PBE predicts that trigonal LiTiTe₂ in No. 164 has a largest atom-resolved magnetic moment of 0.77 μB, a μ_0M_s of 0.11 T, a magnitude of the spin polarisation P at the Fermi energy of 32 % and an energy by which FM order is favored over the best competing order of 3 meV per magnetic atom.